Computed values

crystal & symmetry & system & theory & result \\
\hline
Tl2PbO4 & Fd-3m & (111) surface & r2SCAN meta-GGA & surface energy γ 0.35 J/m2 \\
AgCuHgS$_{4}$Sn & I$\bar{4}$ & temperature: 300 & HSE06 hybrid DFT & lattice contribution to the thermal conductivity at 300 K, maximum over all directions (Boltzmann transport, HSE06) 1.53 W m-1 K-1; directionally averaged lattice thermal conductivity κ$_{L}$ of the isotopically pure crystal at 300 K from the HSE06 phonon BTE 1.45 W m-1 K-1; HSE06-BTE ratio of four-phonon to total scattering for heat-conducting modes at T = 300 K 28.2 %; phonon mean free path at 50% cumulative lattice thermal conductivity at 300 K (BTE, HSE06) 55.5 nm; phonon thermal conductivity along a at 300 K from the BTE with HSE06 force constants 1.53 W m-1 K-1; lattice contribution to the thermal conductivity along b at 300 K (Boltzmann transport, HSE06 hybrid functional) 1.53 W m-1 K-1 \\
CsCuLa$_{2}$Se$_{4}$ & Cmcm & - & strained cells' levels (r²SCAN, without spin-orbit coupling) & CBM deformation potential E$_{def}$ 2.4 eV \\
BN$_{3}$Zr$_{4}$ & Pm$\bar{3}$m & - & linear response in r²SCAN & electron-phonon coupling constant λ 0.61 \\